First-principles data

An O atom (bonded to 3 In and 1 Zn; 2.84 Å from the defect) at interstitial H (charge -1; as H on metal; nearest metals Zn at 1.7 Å, In at 1.9 Å, Zn at 2.9 Å, In at 2.9 Å and In at 3.4 Å) in amorphous InGaZnO4 of low density (5.53 g/cm³) was studied in LAK on r2SCAN geometries (remark: such values missed their lab check; a learned potential made the glass; usually not the lowest form at this charge; the sign means little, as η is near 1), where its ¹⁷O NMR quadrupolar coupling parameter C_Q equals 1.87 MHz.